First-principles data

compound, symmetry, method, net magnetic moment μ [μB per atom]
Co₂Mn₄O₁₁, P1̄, r2SCAN meta-GGA, 0.00
Ni₂RuRe₃O₁₁F, Cm, r2SCAN meta-GGA, 0.11
Al₂C, P6₃/mmc, r2SCAN meta-GGA, 0.00
Ni₄Ir₃Al₄Si₄, P4̄3m, r2SCAN meta-GGA, 0.00